* BeZnS<sub>2</sub>(11-20) surface (Cm, no. 8), thickness t = 7.2 Å: hybrid DFT (HSE06) conduction band minimum below the vacuum level 2.72 eV